Simulation summary

TASK on r2SCAN geometries run on N-doped ZnTe (F-43m, 6.25% of Te sites substituted, 1.1×10²¹ cm⁻³), ordered doping with neutral centers, lattice parameters constrained to undoped r2SCAN+rVV10 values, excluding spin-orbit coupling (remark: not checked against measurements) finished: folding-corrected band slope dE/dk at the Fermi surface relative to the undoped band's = 0.92, spectral weight of the unfolded band at the Fermi surface = 84 %, N band character at EF = 1.5 %, wavefunction weight of the undoped band on the replaced atom at kF = 5.1 %
HSE06 on r2SCAN geometries run on Al-doped InSb (F-43m, 4.5×10²⁰ cm⁻³, 3.12% of In sites substituted), ordered doping with neutral centers, lattice parameters constrained to undoped r2SCAN+rVV10 values, excluding spin-orbit coupling (remark: not checked against measurements) finished: CB group velocity divided by that of the pristine host, corrected for supercell folding and taken at the level one electron per impurity atom would reach = 0.99, Bloch spectral weight of the unfolded CB where EF would lie if each dopant donated one electron = 99 %, Al-derived fraction of the conduction band (CB) at the nominal Fermi level for one electron per impurity = 1.0 %, fraction of the conduction band on the replaced host atom prior to doping, at the filling level for one electron per dopant = 1.7 %
DFT (r2SCAN) run on Sc-doped InAs (F-43m, 5.6×10²⁰ cm⁻³, 3.12% of In sites substituted), ordered doping with neutral centers, lattice parameters constrained to undoped r2SCAN+rVV10 values, excluding spin-orbit coupling (remark: not checked against measurements) finished: CB group velocity divided by that of the pristine host, corrected for supercell folding and taken at the level one electron per impurity atom would reach = 0.89, Bloch spectral weight of the unfolded CB where EF would lie if each dopant donated one electron = 86 %, Sc-derived fraction of the conduction band (CB) at the nominal Fermi level for one electron per impurity = 4.2 %, fraction of the conduction band on the replaced host atom prior to doping, at the filling level for one electron per dopant = 2.0 %
LAK on r2SCAN geometries run on wurtzite CdS (P63mc) with I on 2.78% of the S sites (5.5×10²⁰ cm⁻³), periodic array of neutral dopants, at the undoped r2SCAN+rVV10 lattice, no spin-orbit coupling (remark: not checked against measurements) finished: folding-corrected band slope dE/dk at the Fermi surface relative to the undoped band's = 0.99, spectral weight of the unfolded band at the Fermi surface = 98 %, I band character at EF = 1.1 %, wavefunction weight of the undoped band on the replaced atom at kF = 1.4 %
LAK on r2SCAN geometries run on B-doped InSb (F-43m, 4.5×10²⁰ cm⁻³, 3.12% of In sites substituted), ordered doping with neutral centers, lattice parameters constrained to undoped r2SCAN+rVV10 values, excluding spin-orbit coupling (remark: not checked against measurements) finished: CB group velocity divided by that of the pristine host, corrected for supercell folding and taken at the level one electron per impurity atom would reach = 0.97, Bloch spectral weight of the unfolded CB where EF would lie if each dopant donated one electron = 87 %, B-derived fraction of the conduction band (CB) at the nominal Fermi level for one electron per impurity = 4.0 %, fraction of the conduction band on the replaced host atom prior to doping, at the filling level for one electron per dopant = 1.6 %
HSE06 on r2SCAN geometries run on Si-doped AlAs (F-43m, 6.8×10²⁰ cm⁻³, 3.12% of Al sites substituted), periodic neutral impurities, r2SCAN lattice of the undoped host, spin-orbit coupling neglected (remark: not checked against measurements) finished: folding-corrected band slope dE/dk at the Fermi surface relative to the undoped band's = 0.94, spectral weight of the unfolded band at the Fermi surface = 90 %, Si band character at EF = 8.2 %, wavefunction weight of the undoped band on the replaced atom at kF = 1.8 %
LAK on r2SCAN geometries run on β-phase Ga2O3 (C2/m) doped on Ga sites to B/(B + Ga) = 1.67 at.% (6.3×10²⁰ B atoms/cm³), charge-neutral periodic doping, site bonded to 4 oxygen atoms, cell fixed to the undoped r2SCAN lattice, dopant site symmetry m, no spin-orbit interaction (remark: not checked against measurements; another form is close in energy, and other methods may prefer it) finished: CB group velocity divided by that of the pristine host, corrected for supercell folding and taken at the level one electron per impurity atom would reach = 0.99, Bloch spectral weight of the unfolded CB where EF would lie if each dopant donated one electron = 98 %, B-derived fraction of the conduction band (CB) at the nominal Fermi level for one electron per impurity = 0.2 %, fraction of the conduction band on the replaced host atom prior to doping, at the filling level for one electron per dopant = 0.8 %
DFT (r2SCAN) run on hexagonal GaN (P63mc) with P substituting for 6.25% of the N atoms (2.7×10²¹ cm⁻³), periodic neutral impurities, r2SCAN lattice of the undoped host, spin-orbit coupling neglected (remark: not checked against measurements) finished: CB group velocity divided by that of the pristine host, corrected for supercell folding and taken at the level one electron per impurity atom would reach = 1.01, Bloch spectral weight of the unfolded CB where EF would lie if each dopant donated one electron = 81 %, P-derived fraction of the conduction band (CB) at the nominal Fermi level for one electron per impurity = 0.9 %, fraction of the conduction band on the replaced host atom prior to doping, at the filling level for one electron per dopant = 4.1 %
LAK on r2SCAN geometries run on InGaZnO4 in the R3m structure with 11.1% Ta occupancy of the Zn positions (dopant density 1.4×10²¹ cm⁻³), host crystal with unmixed Ga and Zn layers at its undoped r2SCAN lattice constants, regularly spaced neutral dopants on sites with mirror symmetry only, without spin-orbit effects (remark: not checked against measurements; another form is close in energy, and other methods may prefer it) finished: folding-corrected band slope dE/dk at the Fermi surface relative to the undoped band's = 1, spectral weight of the unfolded band at the Fermi surface = 95 %, Ta band character at EF = 1.9 %, wavefunction weight of the undoped band on the replaced atom at kF = 1.2 %
LAK on r2SCAN geometries run on bromine-doped SnO2 (P42/mnm) with [Br_O] = 5.7×10²⁰ cm⁻³ (1.04% of that sublattice), periodically arranged neutral dopants, cell fixed to the undoped r2SCAN one, site point group mm2, spin-orbit interaction omitted (remark: not checked against measurements; another form is close in energy, and other methods may prefer it) finished: folding-corrected band slope dE/dk at the Fermi surface relative to the undoped band's = 0.99, spectral weight of the unfolded band at the Fermi surface = 97 %, Br band character at EF = 0.7 %, wavefunction weight of the undoped band on the replaced atom at kF = 0.4 %
DFT (r2SCAN) run on Mg-doped InSb (F-43m, 9.0×10²⁰ cm⁻³, 6.25% of In sites substituted), ordered doping with neutral centers, lattice parameters constrained to undoped r2SCAN+rVV10 values, excluding spin-orbit coupling (remark: not checked against measurements) finished: folding-corrected band slope dE/dk at the Fermi surface relative to the undoped band's = 0.95, spectral weight of the unfolded band at the Fermi surface = 96 %, Mg band character at EF = 0.5 %, wavefunction weight of the undoped band on the replaced atom at kF = 1.4 %
TASK on r2SCAN geometries run on Si3Ge (space group P-4m2) in which In replaces 0.521% of the Si atoms (1.9×10²⁰ cm⁻³), chemically ordered alloy, neutral supercell dopants, site coordinated by 2 Si + 2 Ge, host r2SCAN lattice constants, mm2 site symmetry, SOC neglected (remark: not checked against measurements; another form is close in energy, and other methods may prefer it; the mass is rough, as the band is strongly mixed) finished: folding-corrected band slope dE/dk at the Fermi surface relative to the undoped band's = 0.92